r²SCAN+rVV10 run on Sb2As (C2/m) finished: Sb 5s partial density of states at the Fermi level per eV per Sb atom = 0.055, Sb 5p partial density of states at the Fermi level per eV per Sb atom = 0.35, As 4s partial density of states at the Fermi level per eV per As atom = 0.051, As 4p partial density of states at the Fermi level per eV per As atom = 0.33
r2SCAN run on Ca11Au4Sn9 (Cmmm) finished: Ca 3d partial density of states at the Fermi level per eV per Ca atom = 0.27, Au 5d partial density of states at the Fermi level per eV per Au atom = 0.044, Sn 5s partial density of states at the Fermi level per eV per Sn atom = 0.041, Sn 5p partial density of states at the Fermi level per eV per Sn atom = 0.42
r2SCAN run on ZnZr6N3 (P2_1/m) finished: Zn 3d partial density of states at the Fermi level per eV per Zn atom = 0.017, Zr 4d partial density of states at the Fermi level per eV per Zr atom = 0.61, N 2p partial density of states at the Fermi level per eV per N atom = 0.078
r2SCAN run on Mo2AlSi3 (P4mm) finished: Mo 4d partial density of states at the Fermi level per eV per Mo atom = 1.06, Al 3p partial density of states at the Fermi level per eV per Al atom = 0.11, Si 3p partial density of states at the Fermi level per eV per Si atom = 0.070
r2SCAN run on CaRh12B6 (R-3m) finished: Ca 3d partial density of states at the Fermi level per eV per Ca atom = 0.15, Rh 4d partial density of states at the Fermi level per eV per Rh atom = 1.05, B 2p partial density of states at the Fermi level per eV per B atom = 0.14
r2SCAN run on Ti2InN (R-3m) finished: Ti 3d partial density of states at the Fermi level per eV per Ti atom = 1.04, In 5s partial density of states at the Fermi level per eV per In atom = 0.018, In 5p partial density of states at the Fermi level per eV per In atom = 0.13, N 2p partial density of states at the Fermi level per eV per N atom = 0.038
r2SCAN run on BaZn2Ga6 (P4/mmm) finished: Ba 5d partial density of states at the Fermi level per eV per Ba atom = 0.28, Zn 3d partial density of states at the Fermi level per eV per Zn atom = 0.009, Ga 4s partial density of states at the Fermi level per eV per Ga atom = 0.080, Ga 4p partial density of states at the Fermi level per eV per Ga atom = 0.26
r2SCAN run on Mn2TaSe4 (P-1) finished: Mn 3d partial density of states at the Fermi level per eV per Mn atom = 0.026, Ta 5d partial density of states at the Fermi level per eV per Ta atom = 0.21, Se 4p partial density of states at the Fermi level per eV per Se atom = 0.032
r2SCAN run on MgPt7Bi2P2 (I4/mmm) finished: Pt 5d partial density of states at the Fermi level per eV per Pt atom = 0.30, Bi 6s partial density of states at the Fermi level per eV per Bi atom = 0.049, Bi 6p partial density of states at the Fermi level per eV per Bi atom = 0.52, P 3p partial density of states at the Fermi level per eV per P atom = 0.46
r²SCAN+rVV10 run on Sn4Sb2AsSe (Fmm2) finished: Sn 5s partial density of states at the Fermi level per eV per Sn atom = 0.11, Sn 5p partial density of states at the Fermi level per eV per Sn atom = 0.19, Sb 5s partial density of states at the Fermi level per eV per Sb atom = 0.030, Sb 5p partial density of states at the Fermi level per eV per Sb atom = 0.34, As 4s partial density of states at the Fermi level per eV per As atom = 0.016, As 4p partial density of states at the Fermi level per eV per As atom = 0.25
r2SCAN run on ScMgAuAl (F-43m) finished: Sc 3d partial density of states at the Fermi level per eV per Sc atom = 0.51, Au 5d partial density of states at the Fermi level per eV per Au atom = 0.093, Al 3p partial density of states at the Fermi level per eV per Al atom = 0.36
r2SCAN run on Sr2Zn2Sn (C2/m) finished: Sr 4d partial density of states at the Fermi level per eV per Sr atom = 0.42, Zn 3d partial density of states at the Fermi level per eV per Zn atom = 0.004, Sn 5s partial density of states at the Fermi level per eV per Sn atom = 0.013, Sn 5p partial density of states at the Fermi level per eV per Sn atom = 0.23
r2SCAN run on CaY2Mg (P4mm) finished: Ca 3d partial density of states at the Fermi level per eV per Ca atom = 0.67, Y 4d partial density of states at the Fermi level per eV per Y atom = 0.87
r2SCAN run on Ti3NbN (Pm-3m) finished: Ti 3d partial density of states at the Fermi level per eV per Ti atom = 0.56, Nb 4d partial density of states at the Fermi level per eV per Nb atom = 0.60, N 2p partial density of states at the Fermi level per eV per N atom = 0.018
r2SCAN run on Sc2PdSi3 (Cm) finished: Sc 3d partial density of states at the Fermi level per eV per Sc atom = 0.62, Pd 4d partial density of states at the Fermi level per eV per Pd atom = 0.15, Si 3p partial density of states at the Fermi level per eV per Si atom = 0.21
r2SCAN run on Sr2NiZn3 (Pmm2) finished: Sr 4d partial density of states at the Fermi level per eV per Sr atom = 0.63, Ni 3d partial density of states at the Fermi level per eV per Ni atom = 0.44, Zn 3d partial density of states at the Fermi level per eV per Zn atom = 0.007
r²SCAN+rVV10 run on CoTiTe2 (Cmce) finished: Co 3d partial density of states at the Fermi level per eV per Co atom = 0.29, Ti 3d partial density of states at the Fermi level per eV per Ti atom = 0.31, Te 5s partial density of states at the Fermi level per eV per Te atom = 0.004, Te 5p partial density of states at the Fermi level per eV per Te atom = 0.091
r2SCAN run on Y2Al3Sn (Pmm2) finished: Y 4d partial density of states at the Fermi level per eV per Y atom = 0.68, Al 3p partial density of states at the Fermi level per eV per Al atom = 0.24, Sn 5s partial density of states at the Fermi level per eV per Sn atom = 0.014, Sn 5p partial density of states at the Fermi level per eV per Sn atom = 0.13
r²SCAN+U run on Ba2BiCu4O8 (Cmmm) finished: Ba 5d partial density of states at the Fermi level per eV per Ba atom = 0.016, Bi 6s partial density of states at the Fermi level per eV per Bi atom = 0.14, Bi 6p partial density of states at the Fermi level per eV per Bi atom = 0.001, Cu 3d partial density of states at the Fermi level per eV per Cu atom = 0.16, O 2p partial density of states at the Fermi level per eV per O atom = 0.18
r2SCAN run on EuPd2Si2 (I4/mmm) finished: Eu 5d partial density of states at the Fermi level per eV per Eu atom = 0.60, Eu 4f partial density of states at the Fermi level per eV per Eu atom = 1.29, Pd 4d partial density of states at the Fermi level per eV per Pd atom = 0.37, Si 3p partial density of states at the Fermi level per eV per Si atom = 0.48
r²SCAN+rVV10 run on ordered Rb0.5K0.5HgAs (P-3m1) finished: Hg 5d partial density of states at the Fermi level per eV per Hg atom = 0.009, As 4s partial density of states at the Fermi level per eV per As atom = 0.00, As 4p partial density of states at the Fermi level per eV per As atom = 0.082
r2SCAN run on Mn2ZnN (Cmcm) finished: Mn 3d partial density of states at the Fermi level per eV per Mn atom = 0.28, Zn 3d partial density of states at the Fermi level per eV per Zn atom = 0.006, N 2p partial density of states at the Fermi level per eV per N atom = 0.079
r²SCAN+rVV10 run on Ba3YTe4 (Cmmm) finished: Ba 5d partial density of states at the Fermi level per eV per Ba atom = 0.41, Y 4d partial density of states at the Fermi level per eV per Y atom = 0.94, Te 5s partial density of states at the Fermi level per eV per Te atom = 0.002, Te 5p partial density of states at the Fermi level per eV per Te atom = 0.040
r²SCAN+U run on Sr2NiO4 (Fd-3m) finished: Sr 4d partial density of states at the Fermi level per eV per Sr atom = 0.070, Ni 3d partial density of states at the Fermi level per eV per Ni atom = 0.54, O 2p partial density of states at the Fermi level per eV per O atom = 0.68
r2SCAN run on titanium diantimonide (Pnma) finished: Ti 3d partial density of states at the Fermi level per eV per Ti atom = 0.45, Sb 5s partial density of states at the Fermi level per eV per Sb atom = 0.014, Sb 5p partial density of states at the Fermi level per eV per Sb atom = 0.079
r2SCAN run on ZrFeB4 (Cmmm) finished: Zr 4d partial density of states at the Fermi level per eV per Zr atom = 0.22, Fe 3d partial density of states at the Fermi level per eV per Fe atom = 0.67, B 2p partial density of states at the Fermi level per eV per B atom = 0.063
r2SCAN run on Ca6Pd5Ag (Cmmm) finished: Ca 3d partial density of states at the Fermi level per eV per Ca atom = 0.24, Pd 4d partial density of states at the Fermi level per eV per Pd atom = 0.10, Ag 4d partial density of states at the Fermi level per eV per Ag atom = 0.018
r²SCAN+rVV10 run on TlAuPaTe4 (P2_1/m) finished: Tl 6s partial density of states at the Fermi level per eV per Tl atom = 0.001, Tl 6p partial density of states at the Fermi level per eV per Tl atom = 0.025, Au 5d partial density of states at the Fermi level per eV per Au atom = 0.026, Pa 6d partial density of states at the Fermi level per eV per Pa atom = 0.061, Pa 5f partial density of states at the Fermi level per eV per Pa atom = 1.15, Te 5s partial density of states at the Fermi level per eV per Te atom = 0.004
r2SCAN run on Rh6Zn5In (Immm) finished: Rh 4d partial density of states at the Fermi level per eV per Rh atom = 0.63, Zn 3d partial density of states at the Fermi level per eV per Zn atom = 0.020, In 5s partial density of states at the Fermi level per eV per In atom = 0.052, In 5p partial density of states at the Fermi level per eV per In atom = 0.21
r2SCAN run on Lu4Ru7Ge6 (Im-3m) finished: Lu 5d partial density of states at the Fermi level per eV per Lu atom = 0.21, Lu 4f partial density of states at the Fermi level per eV per Lu atom = 0.016, Ru 4d partial density of states at the Fermi level per eV per Ru atom = 1.18, Ge 4s partial density of states at the Fermi level per eV per Ge atom = 0.019, Ge 4p partial density of states at the Fermi level per eV per Ge atom = 0.25
r2SCAN run on Sc5NiGa4 (P4/mmm) finished: Sc 3d partial density of states at the Fermi level per eV per Sc atom = 0.54, Ni 3d partial density of states at the Fermi level per eV per Ni atom = 0.48, Ga 4s partial density of states at the Fermi level per eV per Ga atom = 0.029, Ga 4p partial density of states at the Fermi level per eV per Ga atom = 0.16
r2SCAN run on Ba2Pd4Sn3As (P-4m2) finished: Ba 5d partial density of states at the Fermi level per eV per Ba atom = 0.50, Pd 4d partial density of states at the Fermi level per eV per Pd atom = 0.25, Sn 5s partial density of states at the Fermi level per eV per Sn atom = 0.043, Sn 5p partial density of states at the Fermi level per eV per Sn atom = 0.70, As 4s partial density of states at the Fermi level per eV per As atom = 0.024, As 4p partial density of states at the Fermi level per eV per As atom = 0.28